Calculated properties

O₆Ta₃Ti(213̄1) in #148; r²SCAN+rVV10; specific surface energy: 1.44 J/m2
NTiZr(102) in #59; r2SCAN meta-GGA; specific surface energy: 1.59 J/m2
ZrMoN in P4/nmm, (001) surface; the study of adsorption in HSE06+D4 (starting from r²SCAN's structures); ΔE_ads of H (HSE06-D4): 0.40 eV
Be₃Ta(101̄1) in #166; DFT-LDA; specific surface energy: 3.17 J/m2
CdHgIP in #51; r²SCAN+rVV10; ρ: 6.26 g/cc; energy relative to competing phases: 33 meV per atom; cohesive energy: 2.08 eV per atom
Er4P3Te in P63/mmc; r2SCAN meta-GGA; elongation of the equilibrium crystal shape: 1; ECS flatness: 1.09; weighted surface energy of the Wulff shape: 1.23 J/m2; 5 nm particle formation energy: -1.621 eV per atom; Wadell sphericity of the Wulff polyhedron: 0.95; area fraction of {0001} facets in the Wulff shape: 14.1 %
Co₅Fe₁₁(101) in #123; r2SCAN meta-GGA; specific surface energy: 2.68 J/m2
NY₂ in #164; r2SCAN meta-GGA; largest atom-resolved magnetic moment: 0.13 μB; magnetisation μ0M: 0.00 T; absolute spin polarisation at the Fermi level: 0.00 %
Bi₂GeSe₄ in #160; HSE06 hybrid DFT; computed Eg (direct): 0.49 eV
AgGe₃Lu₈O₂₀ in #1; r2SCAN meta-GGA; cell volume per atom: 13.4 Å^3/atom
N₂TaZr in #123; r2SCAN meta-GGA; magnetization M: 0.00 Bohr magnetons per atom
GeIrNa in #62; r2SCAN meta-GGA; E_form: -0.32 eV per atom
Cd3ZnTe4 in I-42m, Ge on Te's site; r²SCAN+rVV10, against HSE06's band edges; donor ionization energy ΔED from the conduction band edge: 1.44 eV; acceptor energy level EA measured from the top of the valence band: 0.70 eV; deepest defect level measured from the nearest band edge: 0.70 eV
SrRh3Zn2 in P6/mmm; r²SCAN+rVV10; ρ: 8.50 g/cc; energy relative to competing phases: 26 meV per atom; cohesive energy: 4.16 eV per atom; N(EF): 0.81 per eV per atom
Bi₅CsS₈(100) in #12; r2SCAN meta-GGA; specific surface energy: 0.23 J/m2
Fe₇MnO₃₂P₈ in #6; r²SCAN+U (on a learned potential's structures, which DFT didn't relax again where its forces were small, with any size correction from that potential's own relaxations); lowest energy barrier for long-range migration of interstitial H: 0.277 eV